Computed values

PtSbSe (010) (Pmn21, no. 31), 5.2 Å thick film by GGA-PBEsol -> surface energy 1.36 J m⁻²
InAl4N5 (100) (I-4, no. 82), 3.5 Å thick film by PBEsol+D3 -> E_vac − E_CBM 5.32 eV
MgHf4In5 (P4/mmm, no. 123), In_Mg×, supercell size: 40 atoms by r²SCAN -> average outward breathing displacement of the defect's nearest neighbours 0.047 Å, maximum displacement of a host atom from its unrelaxed position 0.087 Å
nine-layer rhombohedral barium ruthenium trioxide by MS1 -> electronic density of states near the Fermi level (within about 0.4 eV) 0.583 states/eV per atom